rhombohedral boron nitride by r2SCAN+rVV10 and r2SCAN => frequency ω of the strongest infrared-active mode 1372 cm⁻¹, integrated molar absorption coefficient of the strongest IR band 2349 km/mol, sum of infrared (IR) band intensities 2444 km/mol, highest polar longitudinal optical phonon frequency 1622 cm⁻¹; vs measured: BN (cubic, F-43m): zone-centre LO phonon = 1304 cm⁻¹ (polycrystal, 300 K, Raman)
Sr2Bi2O2Te3 (C2/m) by r2SCAN+rVV10 and r2SCAN => frequency ω of the strongest infrared-active mode 468 cm⁻¹, integrated molar absorption coefficient of the strongest IR band 1845 km/mol, sum of infrared (IR) band intensities 5561 km/mol, highest polar longitudinal optical phonon frequency 533 cm⁻¹